oxygen vacancy with incorporated fluorine near the interface between amorphous HfO2 and the amorphous Al2O3 beneath it, distance from interface 1 into the amorphous Al2O3: 5.0 Å
functional: HSE
remark: one site in one model
net spin moment, q = +1: 0.00 Bohr magnetons
shortest bond length of the F atom, to Al, charge state +1: 1.815 Å
Q(F) from IAO analysis, charge state +1: -0.47 e